Simulation summary

Compound, System, Method, Remark, Ionization potential [eV]
ordered Ge0.5Sn0.5I2, ultrathin sheet, PBE, -, 5.82
SnSe2, "sheet, -1.5% biaxial strain in its plane", HSE06, -, 6.33
HfSSe, sheet, HSEsol, doubtful, 6.14
indium(III) chloride (InCl3), "ultrathin sheet, lattice fixed to that of InBr3", PBE0@PBE, -, 9.67
ordered GaSe0.5S0.5, "ultrathin sheet, ε_xx = +2%, other strain components zero, x ∥ shortest lattice vector", PBE+D3(BJ), doubtful, 5.82
Sn3PbS2Se2, "ultrathin sheet, +3% in-plane biaxial strain", PBEsol, doubtful, 4.52
ScGe2SbS5, sheet, r2SCAN, doubtful, 6.53
Pt3TeSSe4, ultrathin sheet, PBE, doubtful, 5.69
GePH6F, ultrathin sheet, r2SCAN, doubtful, 7.22
ordered Hf0.5Zr0.5S2, ultrathin sheet, PBEsol, -, 6.33
stannous chloride (SnCl2), "ultrathin sheet, lattice fixed to that of PbCl2", PBEsol, -, 6.58
SnSiS2Se2, sheet, r2SCAN, doubtful, 6.30
BiSbS3, ultrathin sheet, PBE, -, 6.24
bismuth telluride (Bi2Te3), "ultrathin sheet, +1% in-plane biaxial strain", HSE03, -, 5.70
Cu2WS2Se2, "sheet, -1.6% biaxial strain in its plane", LDA, doubtful, 5.73
CdGeBr6, ultrathin sheet, HSE06, -, 7.78
ZrTi2SnS8, "sheet, +1% biaxial strain in its plane", PBEsol+SOC, -, 6.23
ZrTiSnSe6, ultrathin sheet, LAK, -, 6.07
BP, sheet, r2SCAN+rVV10, -, 5.26
P, sheet, revPBE, -, 5.03
gallium selenide (GaSe), "ultrathin sheet, uniaxial strain of -1% parallel to the shortest primitive vector", HSE06@PBE, -, 6.30
CdCoBr4, "sheet, +2% biaxial strain in its plane", PBE, -, 6.30
boron antimonide (BSb), "ultrathin sheet, -1% in-plane biaxial strain", LDA, -, 4.65
SnGeSeTe, ultrathin sheet, HSE06@PBE, doubtful, 4.31
copper(I) bromide (CuBr), ultrathin sheet, HSE06, -, 6.40
molybdenum ditelluride (MoTe2), ultrathin sheet, PBEsol, -, 4.89
SnCdSSe, "ultrathin sheet, +1.6% in-plane biaxial strain", SCAN, doubtful, 4.56
SnSb2Te4, sheet, LDA, -, 4.91
Bi2Te2Se, "sheet, -1% biaxial strain in its plane", HSE06@PBE, -, 5.51
PbSnO2, "sheet, +2% biaxial strain in its plane", WC, doubtful, 5.55
MoSSe, "ultrathin sheet, in-plane uniaxial ε = +1.5%, ⊥ shortest lattice translation, other dimensions kept constant", r2SCAN+rVV10, doubtful, 6.23
ZrTiSe4, "sheet, +1% biaxial strain in its plane", HSEsol, -, 5.65